Computed values

[r²SCAN] Na6B2Se5S (P1, triclinic): formation energy = -1.0 eV per atom